DFT results

ZnIn6Ga (Amm2) was studied in r²SCAN, where its spectral width of the indefinite-permittivity range equals 0.00 eV and its interband ε2 averaged over 800–2500 nm equals 56. PmCrWO6 (P-31c) was studied in r²SCAN+U, where its total mag. moment w/o 4f contribution equals 3 μB per formula unit and its μ₀M (excl. 4f moments) equals 0.30 T.